HSE06 on r2SCAN geometries gives an O atom (bonded to 2 In, 1 Ga and 1 Zn; 3.08 Å from the defect) at an O vacancy holding two H (charge +2; as one H on metal and a hydroxyl; the missing O was bonded to 3 In and 1 Zn; nearest metals In at 2.0 Å, In at 2.3 Å, In at 2.4 Å, Zn at 2.4 Å and Zn at 3.0 Å) in amorphous InGaZnO4 (remark: such values missed their lab check; a learned potential made the glass) a ¹⁷O quadrupole coupling C_Q (eQV_zz/h) of -3.20 MHz.